interstitial H near the interface of Si3N4 on the polar faces of Al0.25Ga0.75N, 2.0 Å into the Al0.25Ga0.75N from interface 2, the N face, (000-1), of Al0.25Ga0.75N against Si3N4, bonded to 1 N at charge +1, bonded to 3 Al at charge -1 by TASK (remark: one site in one model; one charge is only metastable; the same calculation in HSE06 missed its lab check) -> (+1/0) charge transition level above the VBM of Al0.25Ga0.75N 4.08 eV